Simulation summary

Calculations on CoFeY (Imma) with DFT-r2SCAN yield a density of 7.00 g/cm³, an energy above competing phases of 72 meV/atom, a cohesive energy of 4.58 eV/atom and a states at Fermi level of 0.51 per eV per atom.